We ran rev-vdW-DF2 on HfI4 (C2/c) (remark: has imaginary modes) and found that its energy of a P2/c structure above this one is 0.001 eV/atom.